Q: What does r²SCAN on HSE06 geometries give for a vanadium-on-Hf substitution in HfSiO4 (hafnium orthosilicate) in I4_1/amd (charge -1, spin 1, about Cs symmetry, nucleus: V with 7 O at 2.01 to 2.28 Å, part of the defect and with the most spin) (remark: not checked against measurements)?
A: The ⁵¹V quadrupolar coupling constant is 8.22 MHz.